Calculated properties

At the r2SCAN level, Al3In2CuY3 (P-62m) shows a formation energy of -0.6 eV per atom.
At the PBEsol level, L13 CuPt3 shows a formation energy of -0.1 eV per atom.
According to PBEsol, TiNbCN (P-6m2) has a formation energy of -0.9 eV per atom.
At the HSE06+D3(BJ) level, GaInSe3 (Cmc2_1) shows a formation energy of -0.7 eV per atom.
According to LDA, AlSbF6 (C2/m) (remark: doubtful: it includes the strain energy of another functional's geometry) has a formation energy of -3.1 eV per atom.
At the PBEsol level, K4SSe (R-3m) shows a formation energy of -1.1 eV per atom.
According to PBEsol+D3, Au3CuAg4P4 (I-42m) (remark: doubtful: it includes the strain energy of another functional's geometry) has a formation energy of 0.2 eV per atom.
According to r2SCAN, InMg2 (P-62m) has a formation energy of -0.1 eV per atom.
According to HSE06, CdNaKS2 (I-4m2) (remark: doubtful: it includes the strain energy of another functional's geometry) has a formation energy of -1.0 eV per atom.
At the r2SCAN level, Ag2GeTe3 (Cmc2_1) shows a formation energy of -0.1 eV per atom.
According to PBEsol+D3(BJ), SnBiF5 (C2/c) (remark: doubtful: it includes the strain energy of another functional's geometry) has a formation energy of -2.3 eV per atom.
At the r²SCAN+SOC level, Ga4In2N3Sb3 (P3m1) shows a formation energy of 0.1 eV per atom.
According to PBEsol, W3FeV4 (Im-3m) has a formation energy of -0.1 eV per atom.
According to LDA, AlVTa2N2 (P4/nmm) has a formation energy of -1.0 eV per atom.
At the N12 level, Ta3C2P (P63/mmc) shows a formation energy of -0.8 eV per atom.
At the mBEEF level, ordered In0.8Ga0.2Sb (Imm2) (remark: doubtful: it includes the strain energy of another functional's geometry) shows a formation energy of -0.2 eV per atom.
At the HSE06 level, HfMgAsP (P2/m) shows a formation energy of -1.0 eV per atom.
According to MACE-MPA-0 (machine-learned potential), Ni2Al (P-62m) has a formation energy of -0.4 eV per atom.
According to MACE-MPA-0 (machine-learned potential), CdSiPBi (I2_12_12_1) (remark: doubtful: it relaxed to a cell whose proportions differ from the given one's by over 8%) has a formation energy of 0.1 eV per atom.
According to LDA, HgNa2BrCl3 (Amm2) has a formation energy of -1.5 eV per atom.
At the vdW-DF2 level, CdIn2F4 (I4/mmm) shows a formation energy of -2.2 eV per atom.
At the HSE06 level, GaZn2Ru (P6_3/mmc) shows a formation energy of -0.2 eV per atom.
At the TM level, lithium hexafluorostannate (P-31m) shows a formation energy of -2.9 eV per atom.
According to WC, Tl4H3F (I4/mmm) (remark: doubtful: it includes the strain energy of another functional's geometry) has a formation energy of 0.0 eV per atom.
According to SCAN, SnOsVLi (F-43m) has a formation energy of -0.3 eV per atom.
According to rVV10, PbIn4Ge3Te4 (Cm) has a formation energy of -0.1 eV per atom.
According to LDA, PdY2Te (R3m) has a formation energy of -1.1 eV per atom.
At the r2SCAN level, AgZr2 (Immm) shows a formation energy of -0.1 eV per atom.
According to r2SCAN, Nb5TaC6 (P-6) has a formation energy of -0.2 eV per atom.
According to optB88-vdW, Sn2TlPtBa (Imm2) has a formation energy of -0.5 eV per atom.
According to r2SCAN, SnHgAg2TeSe3 (Cm) has a formation energy of -0.3 eV per atom.
According to PBEsol, ordered Mg0.5Cd0.5Te (Pmn2_1) has a formation energy of -0.6 eV per atom.